DFT results

With r2SCAN+rVV10 on r2SCAN geometries, we obtain for a single Bi impurity atom in fluorosilicate glass (FSG) (SiOF) with 7% F (charge state +2, EF at midgap, averaged over the lowest-energy site of each cell) (remark: not checked against measurements; the glass is a bond-switching model) a solution energy relative to bulk Bi of 4.03 eV and a solution energy relative to an isolated Bi atom of 1.48 eV. Calculations on B at a vacancy trap site in Ir (Fm-3m, #225) (vacancy creation plus B insertion beside 5 Ir, B2H6 dissociating to supply B and give off H2) with r2SCAN+rVV10 on rescaled r2SCAN geometries (remark: not checked against measurements) yield a solution energy without ZPE correction of 1.64 eV and an impurity solution energy after r2SCAN zero-point correction of 1.30 eV. With PBE0-D3(BJ) on r2SCAN+rVV10 geometries, we obtain for one CO2 molecule in a-SiO2 (lowest-energy interstitial site of one cell, centre 2.98 Å from the nearest pristine host atom, shortest nonbonded contact O···O 2.85 Å) (remark: not checked against measurements; a learned potential made the glass) a dissolution energy (referenced to the free gas, negative if favorable) of -0.35 eV. Calculations on interstitial F in TiSi2 (Cmcm) (most stable site, F next to 1 Si and 2 Ti, F taken from F2 gas) with r²SCAN (remark: not checked against measurements) yield a solution energy without ZPE correction of 0.35 eV and a ZPE-corrected solution energy of 0.39 eV.